Calculated properties

Q: What does BEEF-vdW on rescaled rev-vdW-DF2 geometries give for N in place of one W atom 1.5 Å below the W(100) surface (N relaxes off the site) (remark: the same calculation in rev-vdW-DF2 missed its lab check on pure metals; metastable, as a structure with a displaced host atom lies over 1 eV lower)?
A: The E_form(N_W) with respect to NH3(g) − 3/2 H2(g) and solid W is 0.55 eV and the segregation energy E_seg with respect to the same type of site at a depth of 4.6 Å (negative if this site is favoured) is -2.68 eV.

Q: What does DFT (r2SCAN) give for Cu on W's site in amorphous W50Si20N30 (mean over sites) (remark: not checked against measurements; a learned potential made the glass; the glass settled further at some sites)?
A: The E_f of the substitutional defect relative to bulk Cu and bulk W is 1.04 eV.

Task: estimate the RPBE on rescaled rev-vdW-DF2 geometries result for Ru in place of one Ir atom in the top plane of the Ir(100) surface (remark: the same calculation in rev-vdW-DF2 missed its lab check on pure metals; the real surface reconstructs, unlike this one).
Answer: substitution energy of Ru for Ir relative to bulk Ru and bulk Ir 0.12 eV and segregation energy E_seg with respect to the same type of site at a depth of 3.8 Å (negative if this site is favoured) 0.23 eV

Task: estimate the RPBE on rescaled rev-vdW-DF2 geometries result for Mo in place of one Rh atom 4.5 Å below the stepped Rh(211) surface (remark: the same calculation in rev-vdW-DF2 missed its lab check on pure metals).
Answer: substitution energy of Mo for Rh relative to bulk Mo and bulk Rh -0.82 eV

Task: estimate the rev-vdW-DF2 result for P in place of one Mo atom 4.6 Å below the Mo/Si-terminated tetragonal MoSi2(110) surface (P relaxes off the site) (remark: this method missed its lab check on pure metals).
Answer: E_form(P_Mo) with respect to PH3(g) − 3/2 H2(g) and solid Mo 4.15 eV

Q: What does RPBE on rescaled rev-vdW-DF2 geometries give for O-substituted NiSi2(111) (Si-terminated, one Si → O, site depth 4.6 Å) (O moves off-site on relaxation) (remark: the same calculation in rev-vdW-DF2 missed its lab check on pure metals)?
A: The O_Si defect formation energy with chemical potentials from gas-phase H2O minus H2 for O and the elemental solid for Si is 1.94 eV.

Task: estimate the BEEF-vdW on rescaled rev-vdW-DF2 geometries result for one C atom filling a single Si vacancy 2.5 Å beneath the Ni/Si-terminated (111) facet of NiSi (axis convention b < a < c) (remark: the same calculation in rev-vdW-DF2 missed its lab check on pure metals; metastable, as a structure with a displaced host atom lies lower).
Answer: E_sub (C from CH4(g) − 2 H2(g), Si to Si(s)) 4.21 eV and segregation energy E_seg with respect to the same type of site at a depth of 4.9 Å (negative if this site is favoured) -0.19 eV

Q: What does BEEF-vdW on rescaled rev-vdW-DF2 geometries give for a single Cl-for-Ti substitution 4.6 Å deep in the Si/Ti-terminated C54-TiSi2(131) slab (cell edges a₀ < b₀ < c₀, Cl sits off the site in the optimized structure) (remark: the same calculation in rev-vdW-DF2 missed its lab check on pure metals; a host atom moved far off its site; metastable, as a structure with a displaced host atom lies lower)?
A: The Cl-for-Ti substitutional energy with μ(Cl) = E(HCl, gas) − ½E(H2, gas) and μ(Ti) = E(solid Ti) per atom is 5.45 eV.

Task: estimate the rev-vdW-DF2 result for substitutional Ti at a site 3.6 Å below the Cu(100) surface (remark: this method missed its lab check on pure metals).
Answer: substitution energy of Ti for Cu relative to bulk Ti and bulk Cu 0.15 eV and segregation energy E_seg with respect to the same type of site at a depth of 5.4 Å (negative if this site is favoured) 0.08 eV

Q: What does RPBE on rescaled rev-vdW-DF2 geometries give for S in place of one Si atom in the top plane of the Si-terminated IrSi(011) surface (axes b < a < c) (remark: the same calculation in rev-vdW-DF2 missed its lab check on pure metals)?
A: The S_Si defect formation energy with chemical potentials from gas-phase H2S minus H2 for S and the elemental solid for Si is 0.50 eV.

Q: What does BEEF-vdW on rescaled rev-vdW-DF2 geometries give for substitutional H at a top-layer Al site of the Al-terminated Al3Ta(110) surface (H sits at the side of the vacancy, whose formation is included) (remark: the same calculation in rev-vdW-DF2 missed its lab check on pure metals)?
A: The substitution energy (H taken from gaseous ½ H2, Al returned to solid Al) is 1.08 eV and the segregation energy E_seg with respect to the same type of site at a depth of 5.3 Å (negative if this site is favoured) is -1.47 eV.

Q: What does rev-vdW-DF2 give for one Ta atom filling a single Rh vacancy 4.3 Å beneath the Al/Rh-terminated (110) facet of RhAl (remark: this method missed its lab check on pure metals)?
A: The substitution energy of Ta for Rh relative to bulk Ta and bulk Rh is 3.56 eV.